DFT results

crystal, system, theory, remark, mean NN distance d_NN of Y [Å], deviation of the yttrium position from the ideal site [Å], ⟨d_NN⟩ of the replaced atom in the pure host [Å]
"cubic SrTiO3:Y (Pm-3m) with Y_Sr on 3.7% of Sr sites, 6.2×10²⁰ cm⁻³", "periodic array of neutral dopants, at the undoped r2SCAN lattice, site symmetry m-3m", r2SCAN meta-GGA, not checked against measurements; forms that distort the whole host were lower, 2.676, 0.00, 2.762